crystal & symmetry & functional & remark & result \\
\hline
PdMgBa & Pnma & PBE & - & magnetization M 0.00 μB/atom \\
LuBN$_2$ & R$\bar{3}$c & r2SCAN+rVV10 & - & density ρ 8.57 g/cm3; energy relative to competing phases 82 meV atom⁻¹; cohesive energy per atom 6.82 eV atom⁻¹ \\
SnZn$_2$Se$_4$ & I$\bar{4}$2m & HSE06 & - & enthalpy of formation -0.65 eV atom⁻¹ \\
MoKCs$_2$F$_6$ & Fm$\bar{3}$m & PBE & - & maximum magnetic moment on an individual atom 1.70 μ_B; μ_0M_s 0.00 T; FM stabilisation energy against the most favourable competing order -1 meV per magnetic atom \\
BeSiO3 & Ama2 & HSE06 & - & magnetization M 0.00 μB/atom \\
AlRh$_3$Fe$_8$ & P4mm & r²SCAN & - & maximum magnetic moment on an individual atom 3.43 μ_B; μ_0M_s 1.91 T; abs(P(E$_F$)) 54 %; FM stabilisation energy against the most favourable competing order 12 meV per magnetic atom \\
ZrTbF$_7$ & P2$_1$/m & PBE & 4f levels left out & calculated energy gap 6.08 eV \\
LaScPt2 & Cmcm & r²SCAN & - & enthalpy of formation -1.26 eV atom⁻¹ \\
Mg$_4$BaGeAs$_2$ & P6$_3$/mmc & HSE06 & - & calculated minimum direct band gap 1.46 eV \\
Ta$_3$LuB$_8$ & P6/mmm & r²SCAN & - & density ρ 11.80 g/cm3; cohesive energy per atom 7.25 eV atom⁻¹; density of states at the Fermi energy 0.23 per eV per atom \\
gadolinium oxyhydroxide (GdO(OH)) & Pmn2$_1$ & r2SCAN+rVV10 & - & volume per atom 11.3 A^3/atom \\
CeFe4Al8 & I4/mmm & r²SCAN & - & magnetization M 0.02 μB/atom \\
TaAgCs$_2$Te$_4$ & Fddd & PBE & - & density ρ 5.09 g/cm3; energy relative to competing phases -43 meV atom⁻¹; cohesive energy per atom 3.40 eV atom⁻¹ \\
Ti$_5$Sb$_3$ & P6$_3$/mcm & PBEsol & - & density ρ 6.83 g/cm3; density of states at the Fermi energy 1.29 per eV per atom \\
Ga$_2$Mn & P4/mmm & r²SCAN & - & maximum magnetic moment on an individual atom 3.45 μ_B; μ_0M_s 0.00 T; abs(P(E$_F$)) 0.0 %; FM stabilisation energy against the most favourable competing order -5 meV per magnetic atom \\
LiGa4VO8 & C2/m & r2SCAN+U & - & maximum magnetic moment on an individual atom 1.54 μ_B; μ_0M_s 0.00 T; FM stabilisation energy against the most favourable competing order -3 meV per magnetic atom \\